Simulation summary

Au5Cu4Ga2(100) [C2/m], 4.3 Å film | PBEsol | average nearest-neighbor distance: 2.555 Å | separation of the film's two opposite outermost atomic planes: 3.353 Å | minimum atomic pair distance r_min: 2.505 Å
Mg8In3 [C2/m], (100) surface, 4.8 Å film | r2SCAN | average nearest-neighbor distance: 2.990 Å | separation of the film's two opposite outermost atomic planes: 3.384 Å | minimum atomic pair distance r_min: 2.881 Å
In3N2P [Cc], As_P defect, 1 in 6 | r2SCAN | length of lattice vector a: 11.22 Å | unit-cell edge length b: 6.527 Å | cell length c: 7.068 Å | ⟨dNN⟩ (dopant site, 4-fold coordination): 2.568 Å | ΔV_atom/V_atom: 0.510 %
V2Au3 [P4/nmm] | PBEsol (remark: doubtful) | largest on-site spin moment: 1.548 μ_B
W4MoC5 [P-6m2], Nb_W defect (site 1 of 2), 1 in 16 | BEEF-vdW | density of states within about 0.4 eV of the Fermi energy: 0.213 states/eV per atom
wolframite indium orthoniobate | r2SCAN | incompressibility: 182 GPa; vs experimental value: bulk modulus 179 GPa (wolframite)
Cs2CdGeTe4(100) [I-42m], 18.0 Å film | PBEsol | surface energy σ: 0.2 J m⁻²
Cr3Pd2(110) [I4/mmm], 7.8 Å film | HSE06 (remark: doubtful: it includes the strain energy of another functional's geometry) | surface energy σ: 1.9 J m⁻²